Calculations on a neutral Sn atom on Ga's site in H-covered GaN(0001) (H on three top atoms in four, 1.05 nm² cell) with r2SCAN+rVV10 (remark: the polar slab has an unscreened field; the reference has a trapped carrier, so it depends on that one's depth) yield a Bader charge of the Sn atom (in the top atomic layer (a covered site)) of 1.87 e, a Bader charge of the Sn atom (in the top atomic layer (a threefold site)) of 1.55 e, a Bader charge of Sn in the second subsurface layer of 2.02 e and a QTAIM charge of the Sn atom in the fifth atomic layer of 2.04 e.